Calculated properties

ωB97X-D3(BJ) gives gaseous CoO2⁺ (triplet, rearranged, cation of: cobalt dioxide) (remark: lacks the spin-orbit correction) a zero point energy (ZPE) of 0.131 eV. rev-vdW-DF2 gives SiHF adsorbed on Si-terminated C54-TiSi2(111) precovered with 17.6 Si per nm² (1.36 nm² cell) (remark: the surface itself rearranges; the layer rearranges into a lower form than its reference; the layer has a lower arrangement that the search missed; the search may have missed a lower arrangement of the layer) a q_Bader(ads) of 0.04 e, an adsorption-induced work function change of 0.18 eV and a harmonic ν_max of the adsorbate of 2121 cm⁻¹. HSE06 predicts that wurtzite AlN with B on 16.7% of the cation sites, with the dopants filling adjacent basal planes in turn (stress-free, Al40B8N48 cell) has a vL along c at constant D of 11.53 km s⁻¹. ωB97M-V//r²SCAN+rVV10 gives TiCp2Me2 adsorbed on α-cristobalite SiO2(101) with 4.9 single silanols per nm² (coverage 0.61 per nm², intact) (remark: the same calculation in r2SCAN+rVV10 missed its lab check) an energy of adsorption, negative when adsorption is favorable of -0.88 eV.